initially bare GaN(10-10), after replacing 2 N by 3 O at 4.1 places per nm², 0.99 nm² cell | r²SCAN+rVV10 | mean QTAIM (Bader) atomic charge in the starting surface, surface Ga subsequently bonded to 2 added O: 1.65 e | mean QTAIM (Bader) atomic charge of surface Ga in the modified surface, 2 added O attached: 1.80 e | mean Ga–N back-bond length before modification, for back bonds that stay intact, surface Ga bonded to 2 of the added O: 1.943 angstrom | avg. Ga-N back bond length, modified surface, intact bonds, surface Ga with 2 added O: 1.912 angstrom
non-crystalline SiO2 carrying 4.1 OH per nm² of surface, N atom (in a molecule with no bond to the surface; bonded to 2 H and C; accepting an H bond from O, donating an H bond to O) of intact adsorbed MeNH2, coverage 0.69 per nm² | HSE06 ΔSCF on r²SCAN+rVV10 geometries (remark: its lab check passed, but had no case like this; one small patch, and a learned potential made the glass; the surface is metastable, as it has a lower form) | N 1s BE (vs. E_vac of the adsorbate-free surface, one-point calibration to experiment): 405.47 eV
the reaction W((CH3)3CN)* → W(CH3C(CH2)(CH3)N)* + H* on W(110) | r²SCAN+rVV10//rev-vdW-DF2 (remark: the same calculation in rev-vdW-DF2 missed its lab check; a bond is so stretched that an adsorbate may be little more than its pieces; a ligand is bound by another atom than usual; the barrier may be too low, as DFT didn't follow the whole path) | transition-state energy relative to the adsorbed reactant: 0.70 eV
MgO (Fm-3m), vanadium (V, which isn't a vacancy) on Mg's site, charge +2, spin 1/2, about D4h symmetry, nucleus: O with 6 Mg at 2.06 to 2.12 Å, 4.68 Å from the atom with the most spin, mean of 8 alike | r²SCAN on HSE06 geometries (remark: in a test radical the isotropic part was over 25% off the all-electron value) | isotropic hyperfine parameter a for ¹⁷O: -0.35 MHz | electron–nuclear dipolar coupling constant T for ¹⁷O (A∥ = A_iso + 2T): -0.20 MHz